Computed values

r2SCAN meta-GGA run on CaNdCo2 (R3m) (remark: 4f moments left out) finished: total magnetic moment per atom = 0.00 μB/atom
r2SCAN meta-GGA run on HfTi2Cr3Ge3 (Pnma), (011) surface finished: electron work function = 4.18 eV
r2SCAN meta-GGA run on molybdenum digermanide (MoGe2) (Pnma, no. 62) finished: crystal density = 8.50 g/cm^3, formation energy ΔE_cp relative to the most competing phases = -75 meV atom⁻¹, E_coh = 4.61 eV/atom, density of states at the Fermi energy = 0.10 per eV per atom; vs lab value: MoGe2 (β, MoSi2 type, I4/mmm): density 8.91 g/cm³ (X-ray)
HSE06 hybrid DFT run on YBiOS2 (P4/nmm) finished: theoretical VBM–CBM gap = 1.14 eV
r2SCAN meta-GGA run on Tb2CdGe2 (P4/mbm, no. 127), (310) surface plane finished: electron work function = 3.68 eV
r2SCAN meta-GGA run on BaMn4N3 (P4/mmm, no. 123), (111) surface plane (remark: perhaps lowered by a distortion) finished: γ_surf = 0.52 J/m^2
DFT (PBEsol) run on Ti5VCrBi (R3m, no. 160) finished: bulk modulus = 125 GPa
r2SCAN meta-GGA run on Sc4O (Cmce, no. 64), (110) surface plane finished: γ_surf = 1.38 J/m^2
r2SCAN+U run on manganese chromate (MnCrO4) (Cmmm, no. 65) finished: crystal density = 5.02 g/cm^3, density of states at the Fermi energy = 0.314 per eV per atom
HSE06 hybrid DFT run on Bi2Mn2O3Se2 (I4/mmm, no. 139) finished: total magnetic moment per atom = 0.00 μB/atom
r2SCAN meta-GGA run on TiVF6 (Fm-3m) finished: crystal density = 3.00 g/cm^3, formation energy ΔE_cp relative to the most competing phases = -43 meV atom⁻¹, E_coh = 5.34 eV/atom
r2SCAN meta-GGA run on Ca3IrO5 (P-1, no. 2) finished: ΔE_f = -2.43 eV/atom
r2SCAN+rVV10 run on Hf2SnO6 (P21/c) finished: volume per atom = 12.1 Å3/atom
r2SCAN meta-GGA run on Na6Ta3Cl13 (Fm-3m) finished: theoretical direct gap E_g^dir = 1.55 eV
r2SCAN meta-GGA run on MnBe (Pm-3m, no. 221) finished: maximum on-site magnetic moment = 2.79 Bohr magnetons, saturation magnetization = 1.59 T, magnitude of the spin polarisation of the Fermi-level density of states = 53 %, energy change from FM to the most stable non-FM ordering = 53 meV per magnetic atom
r2SCAN meta-GGA run on LiScVO4 (Cmcm, no. 63) finished: maximum on-site magnetic moment = 0.69 Bohr magnetons, saturation magnetization = 0.00 T, energy change from FM to the most stable non-FM ordering = -3 meV per magnetic atom
r2SCAN meta-GGA run on Ba3SrMg4F16 (Cm, no. 8) finished: total magnetic moment per atom = 0.00 μB/atom
r2SCAN+rVV10 run on CuAl2SiTe6 (R-3m, no. 166) finished: crystal density = 5.85 g/cm^3, formation energy ΔE_cp relative to the most competing phases = 151 meV atom⁻¹, E_coh = 3.32 eV/atom, density of states at the Fermi energy = 0.49 per eV per atom
r2SCAN+U run on Zn7Fe22O40 (Cm, no. 8) finished: volume per atom = 10.9 Å3/atom
HSEsol run on Sr3CaH6F2 (F-43m, no. 216) finished: ΔE_f = -1.48 eV/atom
r2SCAN+rVV10 run on TeO (P21) finished: crystal density = 5.67 g/cm^3, formation energy ΔE_cp relative to the most competing phases = 28 meV atom⁻¹, E_coh = 3.49 eV/atom; vs lab value: TeO (amorphous): density 5.68 g/cm³
r2SCAN+U run on Na3InSnVO6 (C2, no. 5) finished: ΔE_f = -2.01 eV/atom
r2SCAN+DMFT at 600 K with U = 3 eV and a fixed double counting, paramagnetic run on Ni11Ir (P-3m1), u: 3.0, double counting: fixed, bands: r2scan, kelvin: 600 finished: charge gap of the paramagnetic DMFT solution = 0.0 eV, mass enhancement m*/m from DFT+DMFT = 1.21, maximum persistent local magnetic moment along one axis in the paramagnetic state (DMFT) = 0.22 Bohr magnetons, max. local √⟨m_z²⟩ (DMFT) = 1.04 Bohr magnetons
r2SCAN+U run on NiGe2O5 (P-1, no. 2) finished: volume per atom = 10.5 Å3/atom